DFT results

Within dielectric-dependent range-separated hybrid r2SCAN, complex of Hf_Mo and a nearby H adatom in unsupported monolayer 2H-MoS2 is found to have a thermodynamically stable charge state with the Fermi level at mid-gap of -1 e, an upper end of the range of stable charges of 1 e and a lower limit of the stable charge-state range of -1 e. As_S in free-standing monolayer 1T-HfS2 was studied in HSE06 (remark: a further charge may be stable), where its thermodynamically stable charge state with the Fermi level at mid-gap equals -1 e, its upper end of the range of stable charges equals 2 e and its lower limit of the stable charge-state range equals -1 e. Within r2SCAN+rVV10, W-site Ru in free-standing 2H-WSe2 single layer is found to have a thermodynamically stable charge state with the Fermi level at mid-gap of 0.00 e. tungsten substituting for sulfur in a free-standing 2H Janus WSSe single layer was studied in rev-vdW-DF2, where its thermodynamically stable charge state with the Fermi level at mid-gap equals 0.00 e. Within r2SCAN+rVV10, complex of Zr_W and a nearby H adatom in unsupported monolayer 2H-WS2 is found to have a thermodynamically stable charge state with the Fermi level at mid-gap of -1 e. Re_Ti point defect in suspended monolayer TiS3 was studied in r2SCAN+rVV10, where its thermodynamically stable charge state with the Fermi level at mid-gap equals 1 e. Within HSE06, Mo-site Os in free-standing 2H-MoTe2 single layer is found to have a thermodynamically stable charge state with the Fermi level at mid-gap of 0.00 e, an upper end of the range of stable charges of 1 e and a lower limit of the stable charge-state range of -1 e. Ag on Sn's site in free-standing monolayer 1T-SnS2 was studied in HSE06, where its thermodynamically stable charge state with the Fermi level at mid-gap equals 0.00 e, its upper end of the range of stable charges equals 1 e and its lower limit of the stable charge-state range equals -1 e.